First-principles data

Within r2SCAN meta-GGA, NbNa₂OF₅ [Cm] is found to have a formation enthalpy of -3.19 eV atom⁻¹.